DFT results

transition-state theory on r²SCAN+rVV10 gives a single Ru adatom on the Cu(111) surface whose outermost layer is one-quarter Ir (remark: not checked against measurements; the added element's arrangement is assumed) a jump rate per path along the easiest diffusion direction at 25 °C of 57 s⁻¹, a jump rate per path along the easiest diffusion direction at 100 °C of 7400 s⁻¹, a jump rate per path along the easiest diffusion direction at 250 °C of 1.9e+06 s⁻¹ and a jump rate per path along the easiest diffusion direction at 400 °C of 4.1e+07 s⁻¹.

transition-state theory on PBEsol with r²SCAN+rVV10's prefactor predicts that a single Ru adatom on two layers of pseudomorphic Au on Ru(0001) (remark: not checked against measurements; the adatom is metastable, as it's lower once it enters or rearranges the surface; the added element's arrangement is assumed) has a jump rate per path along the easiest diffusion direction at 25 °C of 1.9e+07 s⁻¹, a jump rate per path along the easiest diffusion direction at 100 °C of 2e+08 s⁻¹, a jump rate per path along the easiest diffusion direction at 250 °C of 2.9e+09 s⁻¹ and a jump rate per path along the easiest diffusion direction at 400 °C of 1.3e+10 s⁻¹.